Within PBEsol on HSE06 geometries, the Vac<sub>Mg</sub>–H<sub>i</sub> complex in B1 magnesium monoxide (charge 0, spin 1/2, about C4v symmetry, nucleus: Mg with 6 O at 2.04 to 2.15 Å, 2.14 Å from the atom with the most spin, mean of 4 alike) (remark: HSE06, which gave the structure, may spread the hole too far; the isotropic part lacks core polarization) is found to have an isotropic HFCC of magnesium-25 of 1.83 MHz and a b(²⁵Mg) = (A∥ − a)/2 of -0.11 MHz.